Simulation summary

cubic BAs by r2SCAN → mean lattice thermal conductivity at 300 K 1393 W/(m K), mean lattice thermal conductivity at 300 K with a single isotope of each element 1634 W/(m K); vs expt.: thermal conductivity = 1180 W/(m K) (zincblende, single crystal, 298 K, isotopically pure 11B, highest of many spots, time-domain thermoreflectance)
tetragonal BaGaAlSe4 (space group P4/nbm, #125) by PBEsol → volume 28.0 Å³/atom
tetragonal Mn2FeZn (space group P4/mmm, #123) by HSE06 (remark: doubtful: it relaxed to a cell whose proportions differ from the given one's by over 8%; without LO-TO splitting) → top optical phonon 243 cm-1
hexagonal Ti3Rh2CoAl3 (space group P-62m, #189) by MACE-MPA-0 (machine-learned potential) → energy of formation -0.72 eV/atom